First-principles data

aqueous conversion of [Fe(C7H6N2)(OH)(H2O)4]²⁺ (octahedral, sextet, ligand bound by 1 ring N, protonated at ring N) to [Fe(C7H6N2)(OH)(H2O)3]²⁺ (trigonal bipyramidal, sextet, ligand bound by 1 ring N, protonated at ring N), balanced by liquid water; ligand, in any protonation state: benzimidazole
functional: r2SCAN-D4/SMD//B3LYP-D4 with no outer waters
remark: not checked against measurements
standard Gibbs free energy change at 25 °C: 18.9 kJ/mol

aqueous conversion of [La(C2H6O7P2)(H2O)6]⁺ (square antiprismatic, singlet, ligand bound by 2 phosphoryl O, protonated at alcohol O and phosphoryl O ×2) to [La(C2H6O7P2)(H2O)7]⁺ (capped square antiprismatic, singlet, ligand bound by 2 phosphoryl O, protonated at alcohol O and phosphoryl O ×2), balanced by liquid water; ligand, in any protonation state: 1-hydroxyethane-1,1-diphosphonate
functional: ωB97M-V/SMD//B3LYP-D4 with no outer waters
remark: not checked against measurements
standard Gibbs free energy change at 25 °C: 3.2 kJ/mol